DFT results

La3Cd2As6 (C2/m, monoclinic) by r2SCAN => colour parameter L* 69, CIELAB a* (+ red, − green) -2, b* value -2, C*ab 3
RhBi3Te (P21/m, monoclinic) by r2SCAN+rVV10 => colour parameter L* 78, CIELAB a* (+ red, − green) 0.00, b* value 0.00, C*ab 1
Ba2NiAs2 (C2/m, monoclinic) by r2SCAN+rVV10 => colour parameter L* 68, CIELAB a* (+ red, − green) 1, b* value 6, C*ab 6
Hf2PdCu3Al2 (P3m1, trigonal) by r2SCAN => colour parameter L* 74, CIELAB a* (+ red, − green) 1, b* value 1, C*ab 1
cerium (Ce) (Cmcm, orthorhombic) by r2SCAN => colour parameter L* 86, CIELAB a* (+ red, − green) 0.00, b* value 2, C*ab 2
Y6SbAs2S3 (C2/m) by r2SCAN => colour parameter L* 53, CIELAB a* (+ red, − green) -3, b* value -11, C*ab 11
TaCrIr2 (P4/mmm) by r2SCAN => colour parameter L* 80, CIELAB a* (+ red, − green) -2, b* value -1, C*ab 2
TiSiAs (P4/nmm, tetragonal) by r2SCAN => colour parameter L* 76, CIELAB a* (+ red, − green) -3, b* value -3, C*ab 4